Simulation summary

r2SCAN+rVV10 predicts that V_Ga× (site 2 of 6) in Al2Ga6N5P3 (Pm, No. 6) (32-site supercell, all Δμ = 0 relative to the elemental phases) (remark: doubtful) has a formation energy of 5.50 eV.
rVV10 predicts that ordered HfSe1.75S0.25 (Pm, No. 6) has a directional harmonic mean hole mass ⟨1/m_h*⟩⁻¹ of 0.269 m_0, a Voigt–Reuss–Hill shear modulus of 18.59 GPa, an E_VRH of 47.47 GPa, a maximum zone-centre phonon frequency ω_max of the modelled cell of 279.0 cm⁻¹, a mixing energy relative to HfS2 and HfSe2 in the R-3m structure of 1.422 meV/atom and an isotropic Poisson ratio (VRH) of 0.277.
rev-vdW-DF2 gives B4ScY (P6/mmm, No. 191) a N(E) within ~0.4 eV of E_F of 0.317 states/eV per atom.
r2SCAN+rVV10 gives CrNi2 (I4/mmm) a N(E) within ~0.4 eV of E_F of 1.086 states/eV per atom.
HSE06 predicts that Mg3Y2Lu2Co2 (P2/m) has a N(E) within ~0.4 eV of E_F of 0.542 states/eV per atom and a mixing energy relative to Mg3Y4Co2 and Mg3Lu4Co2 in the P2/m structure of 4.515 meV/atom.
r²SCAN predicts that Cr2V (I4/mmm, No. 139) has a N(E) within ~0.2 eV of E_F of 0.474 states/eV per atom and an average electron speed at the Fermi level of 5.490 10⁵ m/s.
PBEsol predicts that Zr_Ta (site 1 of 2) in MoP3TaW (P-6m2, No. 187) (1 of 6 replaced) has a N(E) within ~0.4 eV of E_F of 0.410 states/eV per atom.
PBEsol predicts that Se_Ni in γ-nickel orthosilicate (1 of 8 replaced) has a total spin magnetic moment of the cell of 14 μB and a largest atomic spin magnetic moment of 1.585 μB.
vdW-DF-cx gives a nanosheet of Cl6Mg2Mn a computed largest energy gap near the Fermi level of 1.946 eV and a computed occupied-unoccupied gap of 1.946 eV.
r²SCAN gives La5NS4 (I4/mmm, No. 139) a lattice parameter a of 4.109 angstrom, a c of 28.81 angstrom, a density of 5.713 g/cm³, a mean NN distance of 2.768 angstrom and a closest atom–atom distance of 2.497 angstrom.
SCAN+rVV10 gives Mg2Pb3SSe3Te (Imm2, No. 44) a strong optical absorption onset E_onset at 10 μm⁻¹ of 1.770 eV, a 589 nm reflectivity of 45.58 %, a n(589 nm) of 4.840, an extinction coefficient k at 589 nm of 1.212, a n(193 nm) of 1.385 and an extinction coefficient k at 193 nm of 1.573.
r²SCAN predicts that V_S× (next to 1 Ta and 2 W) in a sheet of S8SnTaW2 (supercell size: 36 atoms) has a N(E) within ~0.4 eV of E_F of 0.328 states/eV per atom.
HSE06 predicts that IrRh3 (Pm-3m, No. 221) has a N(E) within ~0.2 eV of E_F of 0.920 states/eV per atom and an average electron speed at the Fermi level of 6.586 10⁵ m/s.
PBEsol gives AgCu4IrNi (Cm, No. 8) a computed energy band gap of 0.00 eV.
HISS gives the (001) surface of KLiCu2Cl4 (I222) (4.0 Å film) a computed energy band gap of 5.03 eV.
HSE06 predicts that Te_S× in S2TeZn3 (Imm2, No. 44) (30-site supercell, all Δμ = 0 relative to the elemental phases) (remark: doubtful: it includes the strain energy of another functional's geometry) has a formation energy of 1.02 eV.
r²SCAN gives the (110) surface of Ra2Si (Fm-3m) (11.4 Å film) a conduction band minimum below the vacuum level of 2.31 eV.
r²SCAN gives O_i× in PZO (PbZrO3) (P21/c, No. 14) (40-site supercell, all Δμ = 0 relative to the elemental phases) a formation energy of 0.91 eV.
vdW-DF2 gives a neutral As vacancy (site 2 of 2) in Sn4As3S (Cmmm) (32-atom cell, from the pure elements) (remark: doubtful: it includes the strain energy of another functional's geometry) a formation energy of -0.10 eV.
LDA predicts that a (101) slab of Cu2PS4 (I-42m, No. 121) (13.8 Å thick layer) has a N(E) within ~0.2 eV of E_F of 0.891 states/eV per atom.
r²SCAN predicts that a (10-11) slab of Ag2Al3 (R-3m, No. 166) (10.2 Å thick layer) has a work function φ of 4.27 eV.
HSE06 predicts that a (11-20) slab of Bi2Li4Sr (R-3m, No. 166) (4.8 Å thick layer) has a γ_surf of 0.53 J/m2.
rVV10 predicts that a (001) slab of P5Sb (P21/m, No. 11) (16.3 Å thick layer) has a work function φ of 4.85 eV.
r2SCAN+D3(BJ)-ATM predicts that V_Sr× in O6SnSr2Zr (C2/m, No. 12) (30-site supercell, all Δμ = 0 relative to the elemental phases) (remark: doubtful: it includes the strain energy of another functional's geometry) has a formation energy of 10.13 eV.